Simulation summary

TaRuAgNi (Pmmm) | MACE-MPA-0 (machine-learned potential) | lowest zone-center optical phonon frequency (negative if imaginary): 78.99 1/cm
monoclinic RuBiSe (P2_1/c) | optB88-vdW (remark: doubtful: it includes the strain energy of another functional's geometry) | formation energy per atom: -0.17 eV/atom